Simulation summary

monoclinic Bi<sub>7</sub>TiSb<sub>24</sub>Se<sub>48</sub> (#8)
functional: r2SCAN+rVV10
volume: 28.3 Å3/atom

tetragonal TiSnO<sub>4</sub> (#109), (110) facet
functional: DFT (r2SCAN)
E<sub>surf</sub>: 1.12 J/m²

3R-NbS<sub>2</sub>
functional: r2SCAN+rVV10
E<sub>exfol</sub>: 22.7 meV Å⁻²
exfoliation energy without dispersion correction: 4.71 meV Å⁻²

La6MgSi2 (P-62m)
functional: DFT (r2SCAN)
modulus of elasticity in shear: 17 GPa
Young's modulus E: 44 GPa

double perovskite Ba<sub>2</sub>MgTeO<sub>6</sub>, Mg-site Mn
functional: the study of a defect (r2SCAN, against HSE06's band edges)
energy of formation of the defect with the Fermi energy at the gap centre, in the growth limit that favours it: 0.29 eV

Be2Si2AsP3 (C2), Li on Be's site
functional: a hydrogen-like model (on r2SCAN's band mass)
remark: a hydrogen-like estimate
depth of the defect's deepest level from the nearer band edge: 0.06 eV
acceptor energy level E<sub>A</sub> measured from the top of the valence band: 0.06 eV

ullmannite-type IrSbSe (P213)
functional: DFT (r2SCAN)
magnetization M: 0.00 Bohr magnetons per atom

cubic ScHf<sub>6</sub>N<sub>8</sub> (#225), dilute solid solution of iron
functional: DFT (r2SCAN)
dissolution energy of iron: 1.16 eV
enthalpy of solution of Fe at saturation: 1.16 eV
volume change per Fe solute atom: -5.8 Å³